C6H2Br2ClF (P21/c); r²SCAN+rVV10; mean C Bader volume: 9.8 Å^3; mean H Bader volume: 5.8 Å^3; mean Br Bader volume: 32.3 Å^3; mean Cl Bader volume: 28.4 Å^3; mean F Bader volume: 16.4 Å^3
Ca2InGa (Fm-3m); DFT (r2SCAN); mean Ca Bader volume: 15.2 Å^3; mean In Bader volume: 39.7 Å^3; mean Ga Bader volume: 35.4 Å^3